According to DFT (r2SCAN), fluorine at the commensurate interface between Cu(111) and the Ta-terminated (0001) surface of trigonal Ta₂N (one solute atom per 0.72 nm², matched at 13:9 surface cells, rotated by 13.9°, Ta2N strained by -1.2% and -1.2%) (remark: not checked against measurements; an idealized interface, with no sites tried inside the Ta2N; the conductor would break within itself first) has an E_seg^FS, solute from a bulk substitutional site in Cu to the Ta₂N fracture surface (negative = binding) of -3.98 eV.
According to DFT (r2SCAN), As at the Σ5 (310)[001] symmetric tilt grain boundary in fcc Cu (one solute atom per 0.81 nm²) (remark: not checked against measurements) has a free-surface segregation energy, ΔE_seg^FS, relative to substitutional solute in bulk Cu, for the lowest-energy site on either fracture surface (negative = segregation favored) of -1.86 eV.
At the DFT (r2SCAN) level, Bi-segregated Cu(111)/wz-AlN(0001) coincidence interface, Al-terminated (one solute atom per 0.72 nm², matched at 13:9 surface cells, rotated by 13.9°, AlN strained by -2.2% and -2.2%) (remark: not checked against measurements; an idealized interface, with no sites tried inside the AlN; the conductor would break within itself first) shows an E_seg^FS, solute from a bulk substitutional site in Cu to the Cu fracture surface (negative = binding) of -2.78 eV.
According to DFT (r2SCAN), Bi at the coincidence interface of Cu(111) with cubic (3C) SiC(111) terminated by Si (one solute atom per 0.72 nm², matched at 13:9 surface cells, rotated by 13.9°, SiC strained by -1.4% and -1.4%) (remark: not checked against measurements; an idealized interface, with no sites tried inside the SiC; the conductor would break within itself first; includes a transfer of charge that parted faces wouldn't have) has an E_seg^FS, solute from a bulk substitutional site in Cu to the SiC fracture surface (negative = binding) of -4.12 eV.
According to DFT (r2SCAN), Fe at the coincidence interface of Cu(111) with Ti-terminated TiN(111) (one solute atom per 0.66 nm², matched at 4:3 surface cells, rotated by 30°, TiN strained by -2.4% and -2.4%) (remark: not checked against measurements; an idealized interface, with no sites tried inside the TiN; the conductor would break within itself first) has an E_seg^FS, solute from a bulk substitutional site in Cu to the TiN fracture surface (negative = binding) of 0.21 eV.